Q: What does DFT-PBE give for Mn<sub>3</sub>Co<sub>3</sub>Pt<sub>2</sub> (space group P4mm) (uniaxial [110] strain of -1.2%) (remark: not the ground state)?
A: The unit cell dimension a is 3.764 angstrom, the c-axis length is 7.507 angstrom, the density ρ is 11.43 g/cc, the average nearest-neighbor distance ⟨d<sub>NN</sub>⟩ is 2.571 angstrom, the shortest Mn–neighbor distance in the first coordination shell is 2.599 angstrom and the longest Mn–X distance (X = first-shell neighbor) is 2.819 angstrom.

Task: estimate the DFT-r2SCAN result for ordered Ta<sub>0.5</sub>Nb<sub>0.5</sub>Re (space group P2/m).
Answer: calculated energy band gap 0.00 eV